Simulation summary

We ran rev-vdW-DF2 on the Ru(0001)/double-layer graphene coincidence interface containing F (one solute atom per 0.82 nm², matched at 13:16 surface cells, rotated by 13.9°, graphene strained by -1% and -1%) (remark: the same calculation in r2SCAN missed its lab check; an idealized interface, with no sites tried inside the graphene) and found that its Rice-Wang cohesion enhancement per segregant atom on the graphene fracture face (negative values indicate embrittlement) is 0.60 eV.